Calculated properties

bare monoclinic-phase HfO2 (-111) substrate, surface Hf atom (bonded to 5 O, and to I of the adsorbate; 0.8 Å below the adsorbate-free surface's top heavy atom) beside reacted TiI4 (split into I3Ti (on Hf and O) and I (on Hf)), adsorbed at a surface density of 0.76 × 10¹⁴ per cm² | r²SCAN ΔSCF on r²SCAN+rVV10 geometries (remark: its lab check passed, but had no case like this; other products may be lower; less sure for a transition metal in a compound) | XPS chemical shift of Hf 4f7/2 from the substrate component: -0.16 eV | initial-state contribution to the substrate-referenced hafnium 4f7/2 binding-energy shift: -0.23 eV | Hf 4f7/2 XPS shift due to final-state effects, measured from the substrate's own peak: 0.07 eV